AuGe2SiP4 (Fmm2) was studied in r²SCAN, where its ratio of absorption cross-section to particle volume for a small sphere suspended in water at wavelengths of 400 to 700 nm equals 8.0 μm²/μm³ and its ratio of absorption cross-section to particle volume for a small sphere suspended in water at wavelengths of 700 to 1350 nm equals 4.6 μm²/μm³.

Within r²SCAN, ordered Mg0.5Zn1.5Al (C2/c) is found to have a ratio of absorption cross-section to particle volume for a small sphere suspended in water at wavelengths of 400 to 700 nm of 5.0 μm²/μm³ and a ratio of absorption cross-section to particle volume for a small sphere suspended in water at wavelengths of 700 to 1350 nm of 1.1 μm²/μm³.

Within r²SCAN, Ca2Pd3AuSi4 (P-4m2) is found to have a ratio of absorption cross-section to particle volume for a small sphere suspended in water at wavelengths of 400 to 700 nm of 29 μm²/μm³ and a ratio of absorption cross-section to particle volume for a small sphere suspended in water at wavelengths of 700 to 1350 nm of 6.0 μm²/μm³.

Within r²SCAN, Ti6CN5 (C2/m) is found to have a ratio of absorption cross-section to particle volume for a small sphere suspended in water at wavelengths of 400 to 700 nm of 33 μm²/μm³ and a ratio of absorption cross-section to particle volume for a small sphere suspended in water at wavelengths of 700 to 1350 nm of 3.1 μm²/μm³.

Within r²SCAN, ScTi2Ru3 (P4/mmm) is found to have a ratio of absorption cross-section to particle volume for a small sphere suspended in water at wavelengths of 400 to 700 nm of 7.4 μm²/μm³ and a ratio of absorption cross-section to particle volume for a small sphere suspended in water at wavelengths of 700 to 1350 nm of 4.7 μm²/μm³.

Within r²SCAN, VCr2Mn (I4/mmm) is found to have a ratio of absorption cross-section to particle volume for a small sphere suspended in water at wavelengths of 400 to 700 nm of 9.3 μm²/μm³ and a ratio of absorption cross-section to particle volume for a small sphere suspended in water at wavelengths of 700 to 1350 nm of 3.3 μm²/μm³.

CaPdPtIn5 (Imm2) was studied in r²SCAN, where its ratio of absorption cross-section to particle volume for a small sphere suspended in water at wavelengths of 400 to 700 nm equals 17 μm²/μm³ and its ratio of absorption cross-section to particle volume for a small sphere suspended in water at wavelengths of 700 to 1350 nm equals 3.7 μm²/μm³.

SrCuS2 (P4/nmm) was studied in r²SCAN, where its ratio of absorption cross-section to particle volume for a small sphere suspended in water at wavelengths of 400 to 700 nm equals 11 μm²/μm³ and its ratio of absorption cross-section to particle volume for a small sphere suspended in water at wavelengths of 700 to 1350 nm equals 19 μm²/μm³.

Ca2Pd3Ga5 (Ibam) was studied in r²SCAN, where its ratio of absorption cross-section to particle volume for a small sphere suspended in water at wavelengths of 400 to 700 nm equals 26 μm²/μm³ and its ratio of absorption cross-section to particle volume for a small sphere suspended in water at wavelengths of 700 to 1350 nm equals 4.4 μm²/μm³.

Within r²SCAN, Nb2MoPd (P4/mmm) is found to have a ratio of absorption cross-section to particle volume for a small sphere suspended in water at wavelengths of 400 to 700 nm of 9.0 μm²/μm³ and a ratio of absorption cross-section to particle volume for a small sphere suspended in water at wavelengths of 700 to 1350 nm of 4.4 μm²/μm³.

Within r²SCAN, La6RhIr2Pd (R3) is found to have a ratio of absorption cross-section to particle volume for a small sphere suspended in water at wavelengths of 400 to 700 nm of 15 μm²/μm³ and a ratio of absorption cross-section to particle volume for a small sphere suspended in water at wavelengths of 700 to 1350 nm of 6.3 μm²/μm³.

Ca2Ir3AgSn4 (P-4m2) was studied in r²SCAN, where its ratio of absorption cross-section to particle volume for a small sphere suspended in water at wavelengths of 400 to 700 nm equals 29 μm²/μm³ and its ratio of absorption cross-section to particle volume for a small sphere suspended in water at wavelengths of 700 to 1350 nm equals 4.8 μm²/μm³.